Calculated properties

| formula | symmetry | functional | formation energy [eV per atom] | measured |
|---|---|---|---|---|
| BaSr2PbO5 | Immm | r2SCAN | -2.36 | - |
| orthorhombic PbN2S2 | P212121 | r2SCAN+rVV10 | 0.21 | - |
| triclinic Ag5NpBr12 | P-1 | r2SCAN+rVV10 | -0.70 | - |
| monoclinic K2Cr2GeSe6 | C2/m | r2SCAN+rVV10 | -0.91 | - |
| tetragonal NdCo2As2 | I4/mmm | r2SCAN | -0.73 | - |
| tetragonal ZnPtTaO6 | P42nm | r2SCAN | -1.70 | - |
| monoclinic Y2S3 | C2/m | r2SCAN+rVV10 | -2.39 | Y2S3 (P21/m): formation enthalpy = -1180 kJ/mol (298 K) |
| hexagonal Hf3Ni2Cu4 | P-62m | r2SCAN | -0.31 | - |
| orthorhombic Pd14ZnAs | Amm2 | r2SCAN | -0.13 | - |
| monoclinic Na2CdSi2S6 | Cc | r2SCAN | -1.02 | - |
| LiNpBr5 | C2/c | r2SCAN+rVV10 | -1.60 | - |
| monoclinic Sr4PtAg | C2/c | r2SCAN | -0.41 | - |
| tetragonal LaNbO4 | I41/amd | r2SCAN | -3.35 | - |
| tetragonal La2MgPd5 | I4mm | r2SCAN | -0.72 | - |
| monoclinic Cu3Ag2Au2 | C2/m | r2SCAN | 0.00 | - |
| tetragonal YMgSn2 | I-42m | r2SCAN | -0.56 | - |
| trigonal Mg3Cu2Zn2P4 | P-3m1 | r2SCAN | -0.47 | - |
| monoclinic Zr2Nb4C3As3 | C2/c | r2SCAN | -0.90 | - |
| tetragonal Mg2PdBi | P4/mmm | r2SCAN | -0.39 | - |
| NaHg2 | P6/mmm | r2SCAN | -0.27 | formation enthalpy = -18.5 kcal/mol |
| Cs2GaNpCl6 | Fm-3m | r2SCAN+rVV10 | -2.08 | - |
| Sr2Ir2Si2B | C2/m | r2SCAN | -0.80 | - |
| tetragonal Cs3PtO4 | I4/mmm | r2SCAN | -1.21 | - |
| rhombohedral BaCa2MoO6 | R-3 | r2SCAN | -2.83 | - |